First-principles data

orthorhombic TaRhPt (Imm2) | r²SCAN | states at Fermi level with spin-orbit coupling 0.62 per eV per atom | cohesive energy with spin-orbit coupling 6.62 eV/atom
tetragonal Sr2MgRh4Bi3 (P-4m2) | r²SCAN | shear modulus 24.5 GPa | Young's modulus 67.3 GPa | Poisson ratio 0.37 | density 8.95 g/cm³ | hydrostatic bulk modulus 85.3 GPa | universal anisotropy index 0.41
rhombohedral ThH2I2 (R-3m) | r2SCAN shifted to the HSE06 gap + SOC | refractive index at long wavelengths 2.42 | electronic permittivity 5.88 | refractive index at 589 nm 2.58 | birefringence at long wavelengths 0.007 | birefringence at 589 nm 0.013 | onset of direct absorption at 1 per μm 2.73 eV
monoclinic GeOF2 (P21) | r2SCAN+rVV10 | volume 13.4 Å³ per atom
orthorhombic Nd2Zn5Pb (Cmcm) | r²SCAN | colour CIELAB (L*) 77 | colour CIELAB (a*) 0.00 | colour CIELAB (b*) -5 | colour CIELAB (C*) 5
tetragonal FeCoAl2 (I4/mmm) | r²SCAN | permittivity at 633 nm (ε1) 0.94 | permittivity at 633 nm (ε2) 21
orthorhombic YAuTe2 (Ima2) | r2SCAN+rVV10 | mean Bader basin volume (Y) 16.1 Å³ | mean Bader basin volume (Au) 24.5 Å³ | mean Bader basin volume (Te) 34.5 Å³
hexagonal Na6FeS4 (P63mc) | r²SCAN | field gradient Vzz (Fe) 17.3 ×10²¹ V/m² | field gradient's asymmetry (Fe) 0.01
CaYPd8B2 (P6/mmm) | r²SCAN | states at the Fermi level 0.25 per eV per atom
Nb2NiRh3 (Cmmm) | r²SCAN | plasma frequency 3.54 eV | rms Fermi velocity 3.04 ×10⁵ m/s | resistivity times mean free path 13.8 ×10⁻¹⁶ Ω m² | lowest plasma frequency 3.39 eV | highest plasma frequency 3.74 eV | resistivity times mean free path along best axis 11.9 ×10⁻¹⁶ Ω m²
monoclinic GdSbI6 (C2) | r2SCAN+rVV10 | magnetisation 0.24 T
YNiZn3 (P21/m) | r²SCAN | formation energy -0.32 eV per atom
tetragonal RbNa2NiO2 (I4/mmm) | r²SCAN | electron mass (in the ab plane) 50 m_e | electron mass (along c) 16 m_e
monoclinic Ag3Mg2P5O16 (P2/c) | r²SCAN | electron mass (at 6° from [10−1]) 0.56 m_e | electron mass (at 21° from a) 0.58 m_e | electron mass (along b) 0.62 m_e
tetragonal V3Mn2Rh (P4/mmm) | r²SCAN | nearest neighbours (V–Mn) 2.58 Å | nearest neighbours (V–Rh) 2.64 Å
trigonal U2H2Br3Cl (P3m1) | r2SCAN+rVV10 | nearest neighbours (U–H) 2.28 Å | nearest neighbours (U–Cl) 2.89 Å | nearest neighbours (H–Br) 3.01 Å | nearest neighbours (U–Br) 3.01 Å
Nb8Sn (I4/mmm) | r²SCAN | nearest neighbours (Nb–Nb) 2.79 Å | nearest neighbours (Nb–Sn) 2.93 Å
hexagonal YCo6Si4 (P-6m2) | r²SCAN | states at the Fermi level per eV per atom of its element (Y 4d) 0.28 | states at the Fermi level per eV per atom of its element (Co 3d) 0.66 | states at the Fermi level per eV per atom of its element (Si 3p) 0.13
tetragonal CaCo2C2 (I4/mmm) | r²SCAN | states at the Fermi level per eV per atom of its element (Ca 3d) 0.11 | states at the Fermi level per eV per atom of its element (Co 3d) 0.28 | states at the Fermi level per eV per atom of its element (C 2p) 0.18
monoclinic Li11TiP5 (Cm) | r²SCAN | mean Bader charge (Li) 0.86 e | mean Bader charge (Ti) 1.57 e | mean Bader charge (P) -2.21 e
CuAg5Ga4 (C2/m) | r²SCAN | width of hyperbolic range 0.00 eV | mean interband ε2 from 800 to 2500 nm 63
YTaCo2 (P4/mmm) | r²SCAN | electrons per atom (filled shells, Y 4d) 2.4 | band centre from the Fermi level (filled shells, Y 4d) -2.11 eV | electrons per atom (filled shells, Ta 5d) 4.1 | band centre from the Fermi level (filled shells, Ta 5d) -2.94 eV | electrons per atom (filled shells, Co 3d) 7.7 | band centre from the Fermi level (filled shells, Co 3d) -2.57 eV
rhombohedral Rb2LiPbF6 (R-3m) | r²SCAN | energy above hull 43 meV/atom | cohesive energy 3.86 eV/atom | density 4.69 g/cm³ | formation energy with spin-orbit coupling -2.714 eV/atom
FrYCdS3 (Cmcm) | r2SCAN+rVV10 | formation energy -1.68 eV per atom
triclinic NiIn2Se4 (P1) | r2SCAN+rVV10 | net magnetic moment 0.00 μB per atom
trigonal RbSrYCl6 (P-31c) | r2SCAN+rVV10 | hole mass (in the ab plane) 23 m_e | hole mass (along c) 4.4 m_e
tetragonal Zr3RuCu2 (P4/mmm) | r²SCAN | electrons per atom (filled shells, Zr 4d) 3.1 | band centre from the Fermi level (filled shells, Zr 4d) -2.28 eV | electrons per atom (filled shells, Ru 4d) 7.4 | band centre from the Fermi level (filled shells, Ru 4d) -2.76 eV | electrons per atom (filled shells, Cu 3d) 9.6 | band centre from the Fermi level (filled shells, Cu 3d) -3.38 eV
V(CO3)2 (P21/c) | r2SCAN+U | nearest neighbours (C–O) 1.26 Å | nearest neighbours (V–O) 1.86 Å
monoclinic BiSbS3 (C2/m) | r2SCAN + SOC | valence spin splitting 0.00 meV | valence spin splitting coefficient α 0.00 eV Å | conduction spin splitting 0.00 meV | conduction spin splitting coefficient α 0.00 eV Å
ScMgPdAg (F-43m) | r²SCAN | wavelength (dip in reflectance) 410 nm | reflectance (dip in reflectance) 34 %
spinel CdSc2S4 | r2SCAN shifted to the HSE06 gap | refractive index at long wavelengths 2.48 | electronic permittivity 6.17 | refractive index at 589 nm 2.69 | onset of direct absorption at 1 per μm 2.16 eV | calculated onset above band gap 0.19 eV | onset of direct absorption at 10 per μm 3.55 eV
Ni2As2O7 (P1) | r2SCAN+U | bulk modulus 120 GPa